DFT results

1. Ru in Fm-3m, No. 225, under equibiaxial tensile strain in the (100) plane, relaxed along the normal: RPBE (remark: not checked against measurements; in r2SCAN an instability sets in before the peak) theoretical biaxial strength at the first true-stress peak 31.2 GPa, engineering strain at the ideal biaxial strength 11.4 %